Calculated properties

formula	symmetry	functional	remark	ΔEf [eV/atom]
MnNiGaSn	F-43m, no. 216	GGA-PBE	-	0.17
Mg2GeO2Se2	Cm, no. 8	MACE-MPA-0 (machine-learned potential)	-	-1.47
Zn3Se2Te	P-3m1, no. 164	GGA-PBE	-	-0.32
NiCu9	P-6m2, no. 187	MACE-MPA-0 (machine-learned potential)	-	0.01
VW2MoS8	P3m1, no. 156	TPSS	doubtful: it includes the strain energy of another functional's geometry	-0.82
WTiRu2O8	P2/m, no. 10	RPBE	doubtful: it includes the strain energy of another functional's geometry	-1.54
Hf2SnO6	Immm, no. 71	r²SCAN	doubtful: it includes the strain energy of another functional's geometry	-3.10
RuRhTi2	P4/mmm	r²SCAN	doubtful: it includes the strain energy of another functional's geometry	-0.81
Ga3As2Sb	P3m1	GGA-PBEsol	-	-0.22
AsPS3	C2/m, no. 12	PET-OMAD-S+D3(BJ) (machine-learned potential)	-	-0.22
TaMoSSe3	P3m1, no. 156	MACE-MPA-0 (machine-learned potential)	doubtful: it includes the strain energy of another functional's geometry	-0.76
Co7Sn4	P-6m2, no. 187	PET-OMat-S (machine-learned potential)	-	0.10
Ga2AlAsSb2	Imm2, no. 44	PET-OMat-S (machine-learned potential)	-	-0.21
CoPtPdMn	Pmmm, no. 47	GGA-PBEsol	not the ground state; doubtful: it includes the strain energy of another functional's geometry	-0.08
InGaTe3	C2/m, no. 12	r²SCAN	-	-0.25
CrFeNi2	P4mm, no. 99	MACE-MPA-0 (machine-learned potential)	-	0.03